{"compound": "NaGaSe2", "space_group": "#72", "method": "r2SCAN+D3(BJ)", "directionally averaged hole effective mass (harmonic mean) [m_e]": 0.615}
{"compound": "Tl2RbAsF6", "space_group": "#225", "system": "with the lattice vectors of Cs2RbAsF6", "method": "GW (G0W0 from PBEsol)", "computed lowest direct band-gap energy E_dir [eV]": 4.544, "median optical transition energy [eV]": 9.863}
{"compound": "BaSrGa6AlIn", "space_group": "#44", "system": "biaxial ε∥ = +1%, (010) plane", "method": "GGA-PBEsol", "average in-plane normal stress (+ tensile, − compressive) [GPa]": 0.846}
{"compound": "LaZnSi2", "space_group": "#11", "method": "r²SCAN", "shortest Zn–X distance (X in the first shell) [Å]": 2.420, "longest center-to-vertex distance in the Zn coordination polyhedron [Å]": 2.532}